DFT results

[r²SCAN+rVV10] La2InGaSe5 in Cmc21: electron occupation of the 4s subshell per gallium atom = 1.0, Ga 4s-band center vs. VBM (occupied states) = -7.84 eV, electron occupation of the 4p subshell per gallium atom = 1.7, electron occupation of the 4p subshell per selenium atom = 4.5, Se 4p-band center vs. VBM (occupied states) = -2.78 eV
[r2SCAN] Sc1 Sn4 V6 in R-3m: electron occupation of the 5p subshell per tin atom = 3.1, band center ε_5p − EF of occupied Sn states = -3.14 eV
[r²SCAN+rVV10] Br5 I2 Mg2 Rb3 in I4/mmm: electron occupation of the 4p subshell per rubidium atom = 6.0, Rb 4p-band center vs. VBM (occupied states) = -9.45 eV, electron occupation of the 5p subshell per iodine atom = 5.7, I 5p-band center vs. VBM (occupied states) = -0.61 eV, electron occupation of the 4p subshell per bromine atom = 5.8, Br 4p-band center vs. VBM (occupied states) = -1.72 eV
[r2SCAN] Pd2 Ti1 in I4/mmm: electron occupation of the 3d subshell per titanium atom = 2.7, band center ε_3d − EF of occupied Ti states = -2.19 eV, electron occupation of the 4d subshell per palladium atom = 9.3, band center ε_4d − EF of occupied Pd states = -3.25 eV